Computed values

Within r2SCAN+rVV10, the reaction PH3 → PH2* + H* (with the H going to the surface's O) on a-Al$_{2}$O$_{3}$ with a surface OH coverage of 7.2 per nm² (in-plane cell area 1.11 nm²) (remark: not checked against measurements; one patch of a glass that a learned potential made; other bonds change too; the slab has a lower form) is found to have an energy of the adsorbed products relative to the separated reactants of 0.09 eV. Within transition-state theory on r2SCAN+rVV10, the reaction O-HfCl3* + N2H4 → O-HfCl2(NHNH2)* + HCl (co-reactant's ligand exchange; following O-H* + HfCl4 → O-HfCl3* + HCl; the grafted Hf is bonded to one O and one OH of the surface) on hydroxylated α-cristobalite SiO$_{2}$(101) with 4.9 single silanols per nm² (in-plane supercell area 1.63 nm²) (remark: this method missed its lab check on barriers; the products lie above the transition state; the saddle may be that of another motion) is found to have a log rate (base 10, s⁻¹ per free site) with the gas at 1 Torr as the initial state, at 300 °C of 0.2, a log rate (base 10, s⁻¹ per free site) with the gas at 1 Torr as the initial state, at 400 °C of 0.4, a log10(k/s⁻¹) from the adsorbed state at 100 °C of -6.8, a log10(k/s⁻¹) from the adsorbed state at 200 °C of -2.4, a log10(k/s⁻¹) from the adsorbed state at 300 °C of 0.4 and a log10(k/s⁻¹) from the adsorbed state at 400 °C of 2.4. Within RPBE, Ni3Sn (space group P63/mmc) (remark: not checked against measurements) is found to have a ballistic-limit conductance per cross-sectional area, current crossing the (0001) plane of 0.807 ×10¹⁵ S/m², a ballistic-limit conductance per cross-sectional area, current crossing the (10$\bar{1}$0) plane of 0.417 ×10¹⁵ S/m², a ballistic-limit conductance per cross-sectional area, current crossing the (11$\bar{2}$0) plane of 0.436 ×10¹⁵ S/m², a ballistic-limit conductance per cross-sectional area, current crossing the (10$\bar{1}$1) plane of 0.648 ×10¹⁵ S/m² and a ⟨G/A⟩ in the ballistic limit, averaged over all plane normals of 0.565 ×10¹⁵ S/m². Within DFT (PBEsol), the band of the rock of CH3 bonded to N (the lower in wavenumber of 2 such; 3 modes per cell) at the reacting site after the step O-H* + Hf(NEtMe)4 → O-Hf(NEtMe)3* + HNEtMe on (OH + H)/Ge(100)-(2×1) with one pair on every dimer and all pairs oriented alike along the row (1.3 nm² per periodic cell) (remark: not checked against measurements; the product may have lower forms; rough, from few k-points) is found to have a total in-plane IR intensity per cell (both components added) of 13 km/mol.